First-principles data

According to r2SCAN, neutral Zr_Hf (site 2 of 2) in ZrHf₃O₈ [I-42m] (periodic cell with 48 atoms) has an average nearest-neighbor outward relaxation at the defect site of 0.012 Å and a largest host-atom relaxation distance of 0.013 Å.

According to PBEsol, neutral V_Au (next to 7 In and 1 Sb) in In₃Au₂Sb [R3m] (+2% biaxial strain in the (0001) plane of the ordered structure, 24-atom supercell) has an average nearest-neighbor outward relaxation at the defect site of -0.153 Å and a largest host-atom relaxation distance of 0.266 Å.